PBEsol on rescaled r²SCAN geometries predicts that a pair of Ti atoms, each substituting for Mo, in Mo (Im-3m) (108-site supercell, 2.79 Å apart, on lattice sites 2.73 Å apart, sharing no host neighbours) (remark: the same calculation in r2SCAN missed its lab check on indium's pairs in Cu and Ag) has a binding energy (positive for attraction) of -0.212 eV.
RPBE on r²SCAN+rVV10 geometries predicts that single Mn atom on freestanding monolayer h-BN with one N vacancy (remark: the same calculation in r2SCAN+rVV10 missed its lab check) has a binding energy at the global-minimum site with respect to the free atom, positive if bound of 2.37 eV and a ΔE_min (ref. adatom on pristine sheet) of -2.44 eV.
r²SCAN+rVV10 predicts that single Ga atom on freestanding 1H-WS2 monolayer with an S divacancy formed by removing the top and bottom S atoms of one column (remark: this method missed its lab check) has a binding energy at the global-minimum site with respect to the free atom, positive if bound of 2.22 eV, a saddle-point energy for passing through, measured from the free-atom limit of 1.38 eV, a most favourable site energy per Ga atom relative to bulk Ga of 0.81 eV, a saddle-point energy for Ga permeation through the sheet, relative to bulk Ga of 4.41 eV, a ΔE_min (ref. adatom on pristine sheet) of -1.26 eV and an energy relative to an adatom on the pristine sheet at the transition state for passing through of 2.34 eV.
r²SCAN+rVV10 predicts that an isolated Ti atom on suspended single-layer h-BN containing a V_B, strained 4% biaxially in tension (remark: this method missed its lab check) has a binding energy at the global-minimum site with respect to the free atom, positive if bound of 11.81 eV, a saddle-point energy for passing through, measured from the free-atom limit of -11.22 eV, a most favourable site energy per Ti atom relative to bulk Ti of -6.93 eV, a saddle-point energy for Ti permeation through the sheet, relative to bulk Ti of -6.35 eV, a ΔE_min (ref. adatom on pristine sheet) of -10.76 eV and an energy relative to an adatom on the pristine sheet at the transition state for passing through of -10.17 eV.
RPBE on r²SCAN+rVV10 geometries predicts that lone Sc atom on a substrate-free pristine 1T-PtS2 single layer (remark: the same calculation in r2SCAN+rVV10 missed its lab check) has a binding energy at the global-minimum site with respect to the free atom, positive if bound of 5.35 eV and a saddle-point energy for passing through, measured from the free-atom limit of -3.09 eV.
rev-vdW-DF2 on r²SCAN+rVV10 geometries gives single Mo atom on freestanding 1T-HfSe2 monolayer with two Se vacancies at nearest sites on opposite faces (remark: the same calculation in r2SCAN+rVV10 missed its lab check; includes a lasting relaxation of the sheet; the empty opening is metastable) a binding energy at the global-minimum site with respect to the free atom, positive if bound of 4.44 eV and a ΔE_min (ref. adatom on pristine sheet) of -0.55 eV.
HSE06+rVV10 on r²SCAN+rVV10 geometries predicts that one Ti atom on free-standing graphene with a single C vacancy, at 6% biaxial tension (remark: the same calculation in r2SCAN+rVV10 missed its lab check) has a binding energy at the global-minimum site with respect to the free atom, positive if bound of 8.89 eV, a saddle-point energy for passing through, measured from the free-atom limit of -7.17 eV, a ΔE_min (ref. adatom on pristine sheet) of -6.74 eV and an energy relative to an adatom on the pristine sheet at the transition state for passing through of -5.02 eV.
RPBE on rescaled r²SCAN geometries predicts that a pair of substitutional Al and Ru atoms on the Cu sublattice of Cu (Fm-3m) (supercell of 108 sites, pair distance 3.55 Å, ideal sites 3.57 Å apart, 4 shared host neighbours) (remark: the same calculation in r2SCAN missed its lab check on indium's pairs in Cu and Ag) has a binding energy (positive for attraction) of 0.049 eV.
r²SCAN+rVV10 predicts that one Cu atom on free-standing graphene with a six-atom hole (one ring) whose 6 rim atoms are replaced by O (remark: this method missed its lab check) has a binding energy at the global-minimum site with respect to the free atom, positive if bound of 0.66 eV, a saddle-point energy for passing through, measured from the free-atom limit of -0.23 eV, a most favourable site energy per Cu atom relative to bulk Cu of 3.47 eV, a saddle-point energy for Cu permeation through the sheet, relative to bulk Cu of 3.90 eV, a ΔE_min (ref. adatom on pristine sheet) of -0.04 eV and an energy relative to an adatom on the pristine sheet at the transition state for passing through of 0.39 eV.
RPBE on r²SCAN+rVV10 geometries predicts that one Cr atom on free-standing pristine monolayer GaSe (remark: the same calculation in r2SCAN+rVV10 missed its lab check) has a binding energy at the global-minimum site with respect to the free atom, positive if bound of 0.99 eV and a saddle-point energy for passing through, measured from the free-atom limit of 0.06 eV.
HSE06+rVV10 on r²SCAN+rVV10 geometries gives one Sb atom on free-standing monolayer 1H-MoS2 with two neighbouring S vacancies in the upper face (remark: the same calculation in r2SCAN+rVV10 missed its lab check) a binding energy at the global-minimum site with respect to the free atom, positive if bound of 3.75 eV, a saddle-point energy for passing through, measured from the free-atom limit of 2.68 eV, a ΔE_min (ref. adatom on pristine sheet) of -3.44 eV and an energy relative to an adatom on the pristine sheet at the transition state for passing through of 2.98 eV.
RPBE on r²SCAN+rVV10 geometries predicts that single Bi atom on freestanding 1T-TiS2 monolayer with two S vacancies at nearest sites on opposite faces (remark: the same calculation in r2SCAN+rVV10 missed its lab check; the empty opening is metastable) has a binding energy at the global-minimum site with respect to the free atom, positive if bound of 1.38 eV, a saddle-point energy for passing through, measured from the free-atom limit of 0.18 eV, a ΔE_min (ref. adatom on pristine sheet) of -0.37 eV and an energy relative to an adatom on the pristine sheet at the transition state for passing through of 1.18 eV.
r²SCAN+rVV10 on rev-vdW-DF2 geometries gives single Mn atom on freestanding 1H-TaS2 monolayer with an S divacancy formed by removing the top and bottom S atoms of one column (remark: this method missed its lab check; noisy, as this method makes the sheet falsely magnetic) a binding energy at the global-minimum site with respect to the free atom, positive if bound of 3.57 eV, a saddle-point energy for passing through, measured from the free-atom limit of -1.17 eV, a ΔE_min (ref. adatom on pristine sheet) of -0.22 eV and an energy relative to an adatom on the pristine sheet at the transition state for passing through of 2.18 eV.
RPBE on r²SCAN+rVV10 geometries gives single In atom on freestanding 1T-HfS2 monolayer with one S vacancy in the top S layer (remark: the same calculation in r2SCAN+rVV10 missed its lab check) a binding energy at the global-minimum site with respect to the free atom, positive if bound of 1.75 eV, a saddle-point energy for passing through, measured from the free-atom limit of 2.04 eV, a ΔE_min (ref. adatom on pristine sheet) of 0.01 eV and an energy relative to an adatom on the pristine sheet at the transition state for passing through of 3.81 eV.
r²SCAN+rVV10 gives one Cu atom on free-standing monolayer 1H-MoTe2 with one Te vacancy in the upper face (remark: this method missed its lab check) a binding energy at the global-minimum site with respect to the free atom, positive if bound of 3.74 eV, a most favourable site energy per Cu atom relative to bulk Cu of 0.39 eV and a ΔE_min (ref. adatom on pristine sheet) of -1.99 eV.
rev-vdW-DF2 on r²SCAN+rVV10 geometries gives single Ni atom on freestanding 1T-SnS2 monolayer with two S vacancies at nearest sites on opposite faces (remark: the same calculation in r2SCAN+rVV10 missed its lab check) a binding energy at the global-minimum site with respect to the free atom, positive if bound of 4.91 eV, a saddle-point energy for passing through, measured from the free-atom limit of -3.42 eV, a ΔE_min (ref. adatom on pristine sheet) of -0.30 eV and an energy relative to an adatom on the pristine sheet at the transition state for passing through of 1.19 eV.